According to DFT-HSE06, AuInGeSe2S2 in C2, no. 5 (+1.6% strain applied along the [100] axis) has an a of 8.024 Å, a length of lattice vector b of 10.79 Å, a cell length c of 5.635 Å, a density of 5.751 g/cm³, an average nearest-neighbor distance of 2.358 Å and a shortest Ge–neighbor distance in the first coordination shell of 2.239 Å.